1. AgCu2SbSe4 [I-42m], Hg substituting for Ag (Hg_Ag), substituted fraction x = 1/4: HSE12s DOS within ~0.4 eV of EF 0.176 states/eV per atom
2. La2Ag3Cu2 [C2/m]: PBEsol DOS within ~0.4 eV of EF 0.609 states/eV per atom
3. intermetallic Pd5Au2Ag [Pbam], neutral vacant Pd site (Va_Pd) (site 3 of 3), 32 atoms per supercell: r2SCAN+SOC DOS within ~0.4 eV of EF 1.039 states/eV per atom
4. zirconium carbide (Zr3C2) [R-3m]: HSE06 DOS within ~0.4 eV of EF 0.395 states/eV per atom
5. intermetallic RuIr3Co3 [P6_3/m]: r²SCAN DOS within ~0.4 eV of EF 1.090 states/eV per atom, spin polarisation of the electronic states near the Fermi level 0.89 %, maximum spin magnetic moment on a single atom 1.896 μB
6. strontium copper arsenide (SrCu4As2) [P4_2/mnm]: HISS DOS within ~0.4 eV of EF 0.116 states/eV per atom
7. magnesium vanadium oxide (MgV2O4) [I4_1/amd]: r²SCAN (remark: doubtful: the run may have ended in a false, metastable or unconverged electronic or spin state) DOS within ~0.4 eV of EF 0.452 states/eV per atom
8. intermetallic Ca3Ir2Ga [R-3c]: LDA DOS within ~0.4 eV of EF 0.495 states/eV per atom
9. CaCrNiAs2 [I-4m2], W substituting for Cr, 1 in 5: r²SCAN (remark: doubtful) DOS within ~0.4 eV of EF 0.387 states/eV per atom, spin polarisation of the electronic states near the Fermi level 65.43 %, total spin moment ms of the cell 10 μB, maximum spin magnetic moment on a single atom 2.916 μB
10. La8SiBi5 [I-4], neutral He interstitial defect (He_i), 28 atoms per supercell: BEEF-vdW DOS within ~0.4 eV of EF 0.936 states/eV per atom
11. Sc4NS [C2/m], C substituting for S (C_S), substituted fraction x = 1/6: PBEsol DOS within ~0.4 eV of EF 0.669 states/eV per atom
12. intermetallic Ni3In2Bi [P-6m2], neutral antisite Ni on the Bi sublattice (Ni_Bi), 36 atoms per supercell: r²SCAN DOS within ~0.4 eV of EF 0.558 states/eV per atom